Computed values

* Cs2SeCl6 in Fm-3m, no. 225, (110) facet, slab thickness = 7.3 Å: HSE06 γ_surf 0.1 J m-2
* Zr3VCo2 in Fmm2, no. 42: r2SCAN-L (remark: doubtful: it includes the strain energy of another functional's geometry) mixing enthalpy with respect to I4/mcm V2Co and I4/mcm Zr2Co 94.37 meV per atom
* Li2AgAsSe4 in I-42m: HSE06 atomic volume 24 Å^3/atom
* CrPd5Te in P4/mmm, no. 123, S substituting for Te (S_Te), 1 out of 4: r2SCAN+rVV10 (remark: not the ground state; doubtful: it includes the strain energy of another functional's geometry) substitution energy E_sub 0.4 eV
* Ba4Si2Te5S3 in P1, no. 1: r2SCAN formation energy from the elements -1.5 eV/atom
* Sr2OPo in P4/nmm, no. 129, neutral vacant O site (Va_O), 32-site supercell, all Δμ = 0 relative to the elemental phases: LAK (remark: doubtful: it includes the strain energy of another functional's geometry) defect formation energy 6.5 eV
* ZrTi2Pt3Si3 in P3m1, no. 156: r2SCAN lattice constant a 4.203 Å, unit cell dimension c 10.34 Å
* Ru2Cu3Al5 in C2/m, no. 12: MACE-MPA-0 (machine-learned potential) formation energy from the elements -0.4 eV/atom
* Cd2OS in Pnma, no. 62, neutral Cd interstitial (Cd_i), 32-site supercell: BEEF-vdW net μ_spin per cell 0.000 μ_B, maximum atom-resolved spin moment 0.000 μ_B
* Sr2AgGeSi2 in Fmmm, no. 69, neutral Ge antisite on the Si site (Ge_Si), 24-site supercell: HSE06 density of states N(E) averaged over approximately EF ± 0.4 eV 0.145 states/eV per atom
* SnAs in I4mm, no. 107, (100) facet, slab thickness = 9.9 Å: r2SCAN γ_surf 0.6 J m-2
* Y8SiAs4S3 in R-3m, no. 166, neutral vacant As site (Va_As) (site 1 of 2), 32-site supercell: r2SCAN average nearest-neighbor outward relaxation at the defect site 0.036 Å, largest host-atom relaxation distance 0.038 Å
* Zr3NbSi4C8 in Pm, no. 6, B substituting for C (B_C) (site 1 of 8), 1 out of 16: r2SCAN+D3(BJ)-ATM+SOC density of states N(E) averaged over approximately EF ± 0.4 eV 0.159 states/eV per atom
* InBi3Te4 in I4/mmm, no. 139: PBEsol lowest zone-centre optic mode frequency (negative when imaginary) 22.68 1/cm
* InSn3Bi in P21/m, no. 11, (100) facet, slab thickness = 7.7 Å: r2SCAN work function 3.8 eV
* SnSTe in Imma, no. 74: r2SCAN formation energy from the elements -0.3 eV/atom
* RuRh2Al3 in P4/mmm, neutral Rh-on-Ru antisite, 24-atom cell: r2SCAN average nearest-neighbor outward relaxation at the defect site 0.017 Å, largest host-atom relaxation distance 0.020 Å
* chalcopyrite CuBSe2, Ir substituting for Cu (Ir_Cu), 1 out of 8: r2SCAN lattice constant a 5.355 Å, unit cell dimension c 9.469 Å, mean distance between the dopant and its 4 nearest neighbours 2.385 Å, relative variation of the volume per atom 0.425 %
* HfZrO3 in C2/m, no. 12: PBEsol atomic volume 13 Å^3/atom
* CoFeNiO4 in Imma, Mn substituting for Ni, 1 in 4: PBEsol (remark: doubtful) density of states N(E) averaged over approximately EF ± 0.4 eV 0.493 states/eV per atom, spin polarization near the Fermi level -60.27 %, net μ_spin per cell 18.98 μ_B, maximum atom-resolved spin moment 3.285 μ_B
* Np2Ni2In in P4/mbm, no. 127: PBEsol (remark: not the ground state) density of states N(E) averaged over approximately EF ± 0.2 eV 3.121 states/eV per atom, spin polarization near the Fermi level 77.29 %, maximum atom-resolved spin moment 3.145 μ_B
* LiAlSi2O6 in C222, no. 21: GAM calculated widest band gap in the vicinity of the Fermi level 4.929 eV, calculated energy separation between the highest filled and lowest empty states 4.929 eV
* W4NbMoGe4Si8 in Amm2, no. 38: PBEsol density of states N(E) averaged over approximately EF ± 0.4 eV 0.238 states/eV per atom, mixing enthalpy with respect to Fmm2 W2MoGe2Si4 and Fmm2 W2NbGe2Si4 1.120 meV per atom
* MgSc2Sn2 in P4/mbm, neutral Sc-on-Sn antisite, 30-atom cell, from the pure elements: WC (remark: doubtful: it includes the strain energy of another functional's geometry) defect formation energy 2.3 eV